[r2SCAN] rhodium silicide RhSi2 (space group Fm-3m, No. 225) (remark: doubtful: two programs disagree under PBEsol): electron-phonon coupling constant λ = 0.925
[PBEsol] Pd3Zn (space group Pmmm), on the lattice of Rh3Zn: electron-phonon coupling constant λ = 0.199, electrons' mean free path at 300 K = 15.82 nm
[r2SCAN] Ca-Ag-Cd compound Ca2AgCd (space group Fm-3m, No. 225), constrained to the Ca2AgIn lattice: electron-phonon coupling constant λ = 0.373, electrons' mean free path at 300 K = 8.799 nm
[r2SCAN] Ti-Mo-Ga compound TiMo6Ga (space group Amm2, No. 38): electron-phonon coupling constant λ = 0.820, electrons' mean free path at 300 K = 3.433 nm
[r2SCAN] TiP-type ZrAs (space group P63/mmc), +1.8% shear strain between [11-20] and [0001]: electron-phonon coupling constant λ = 0.251, electrons' mean free path at 300 K = 7.580 nm
[PBEsol] Ta-Ru-Co-Mg compound TaRuCoMg (space group F-43m, No. 216) (remark: doubtful): electron-phonon coupling constant λ = 0.046, electrons' mean free path at 300 K = 37.84 nm
[PBEsol] Nb-Ti-Pt compound Nb6TiPt (space group Pm-3, No. 200) (remark: doubtful): electron-phonon coupling constant λ = 1.193, electrons' mean free path at 300 K = 1.386 nm
[PBEsol] V2GeSi3 (space group Amm2, No. 38), constrained to the W2GeSi3 lattice: electron-phonon coupling constant λ = 0.259, electrons' mean free path at 300 K = 9.196 nm
[r2SCAN] delafossite PdCoO2, +3.6% [11-20]/[0001] shear strain: electron-phonon coupling constant λ = 0.061, electrons' mean free path at 300 K = 48.62 nm
[r2SCAN] hafnium zirconium nitride HfZrN2 (space group Pmma, No. 51): electron-phonon coupling constant λ = 0.428, electrons' mean free path at 300 K = 8.110 nm
[PBEsol] TiNiSi4 (space group P4/mmm), +1.6% biaxial strain in the (100) plane: electron-phonon coupling constant λ = 0.260, electrons' mean free path at 300 K = 10.70 nm
[r2SCAN] Ru-Al compound Ru3Al5 (space group P2/m, No. 10): electron-phonon coupling constant λ = 0.483, electrons' mean free path at 300 K = 4.775 nm
[PBEsol] Hf-Ru-Pd compound Hf3Ru2Pd (space group P4/mmm, No. 123) (remark: doubtful): electron-phonon coupling constant λ = 0.767
[PBEsol] Zr2WGe2Si4 (space group C222, No. 21), constrained to the Ta2WGe2Si4 lattice: electron-phonon coupling constant λ = 0.223, electrons' mean free path at 300 K = 16.57 nm
[r2SCAN] MnP-type NiGe, +1.5% uniaxial deformation along [010]: electron-phonon coupling constant λ = 0.218, electrons' mean free path at 300 K = 13.10 nm
[r2SCAN] Rh-Cu compound RhCu3 (space group Pmmm, No. 47): electron-phonon coupling constant λ = 0.367, electrons' mean free path at 300 K = 7.690 nm
[r2SCAN] Ti-W-Ru compound Ti2WRu (space group Fm-3m, No. 225): electron-phonon coupling constant λ = 0.450, electrons' mean free path at 300 K = 6.467 nm
[r2SCAN] ZrTi2N (space group Cmmm): electron-phonon coupling constant λ = 0.234, electrons' mean free path at 300 K = 9.873 nm
[PBEsol] WP2 (space group Cmc21), +2.25% shear strain between [010] and [100]: electron-phonon coupling constant λ = 0.202, electrons' mean free path at 300 K = 15.77 nm
[r2SCAN] Zr-V-Ir compound ZrVIr (space group Imma, No. 74): electron-phonon coupling constant λ = 0.435, electrons' mean free path at 300 K = 4.573 nm
[r2SCAN] Au-Zn compound Au7Zn (space group Fm-3m, No. 225): electron-phonon coupling constant λ = 0.613, electrons' mean free path at 300 K = 7.944 nm
[r2SCAN] Ag-Al compound Ag4Al (space group C2/m, No. 12), constrained to the Ag4In lattice: electron-phonon coupling constant λ = 0.448, electrons' mean free path at 300 K = 12.94 nm
[PBEsol] Lu-Zn-Al compound LuZnAl (space group Imma, No. 74), constrained to the LaZnAl lattice: electron-phonon coupling constant λ = 0.543, electrons' mean free path at 300 K = 4.583 nm
[r2SCAN] Ti-Ta-W-Mo compound TiTaWMo (space group Pm, No. 6): electron-phonon coupling constant λ = 0.596, electrons' mean free path at 300 K = 4.686 nm
[PBEsol] Au7Sn (space group Fm-3m), on the lattice of Pt7Sn: electron-phonon coupling constant λ = 0.292, electrons' mean free path at 300 K = 12.53 nm
[r2SCAN] V6MoRh (space group Cmmm): electron-phonon coupling constant λ = 0.430, electrons' mean free path at 300 K = 6.092 nm
[r2SCAN] Nb-Mo-Ir-Ga compound Nb2Mo4IrGa (space group Pm, No. 6) (remark: doubtful): electron-phonon coupling constant λ = 1.089, electrons' mean free path at 300 K = 1.199 nm
[PBEsol] Heusler LuCu2In (space group Fm-3m, No. 225): electron-phonon coupling constant λ = 0.323, electrons' mean free path at 300 K = 10.07 nm
[PBEsol] calcium gallium silicide Ca2GaSi (space group Amm2, No. 38): electron-phonon coupling constant λ = 0.206, electrons' mean free path at 300 K = 9.067 nm
[r2SCAN] Mg-Y-Au compound MgYAu2 (space group Fm-3m, No. 225) (remark: doubtful: two programs disagree under PBEsol): electron-phonon coupling constant λ = 0.683
[r2SCAN] VW3CN3 (space group Pmm2, No. 25): electron-phonon coupling constant λ = 0.531, electrons' mean free path at 300 K = 5.522 nm
[PBEsol] Lu-Ni-Zn compound Lu2NiZn (space group Fm-3m, No. 225) (remark: doubtful: two programs disagree under PBEsol): electron-phonon coupling constant λ = 0.326